Calculated properties

ordered Mg$_{0.5}$Hg$_{0.5}$Te (space group #122)
functional: r2SCAN+rVV10
field gradient Vzz (Mg): -0.099 ×10²¹ V/m²
field gradient's asymmetry (Mg): 0.00
quadrupole coupling size (Mg): 0.475 MHz
highest NQR line (Mg): 0.142 MHz
field gradient Vzz (Te): -18.1 ×10²¹ V/m²
field gradient's asymmetry (Te): 0.89

Sc2Zr3Ru2 (space group C2/m)
functional: r²SCAN
field gradient Vzz (Sc): 2.26 ×10²¹ V/m²
field gradient's asymmetry (Sc): 0.23
quadrupole coupling size (Sc): 12.0 MHz
highest NQR line (Sc): 2.56 MHz
field gradient Vzz (Ru): -4.22 ×10²¹ V/m²
field gradient's asymmetry (Ru): 0.67